In-Ga-Zn oxide (amorphous, 1:2:1 metal atomic ratio), O atom (bonded to 2 In and 1 Ga; 3.93 Å from the defect) at interstitial H (charge -1; as a hydroxyl; nearest metals Zn at 2.3 Å, Zn at 2.4 Å, Ga at 2.5 Å, In at 2.7 Å and In at 3.0 Å); r2SCAN (remark: such values missed their lab check; a learned potential made the glass; metals trap two of the electrons, and in HSE06 such forms are almost never as stable as charge +1; the sign means little, as η is near 1); NQCC C_Q for ¹⁷O: 4.34 MHz; EFG asymmetry parameter η: 0.93
gaseous BaMe, name: methylbarium; ωB97X-D3(BJ); ZPVE: 0.882 eV; harmonic wavenumber of the lowest-frequency vibration: 357 cm^-1; largest harmonic wavenumber: 3024 cm^-1